- ordered Hf0.5Zr0.5O2 (Pc, monoclinic): SevenNet-l3i5 (machine-learned potential) atomic volume 11.6 Å3/atom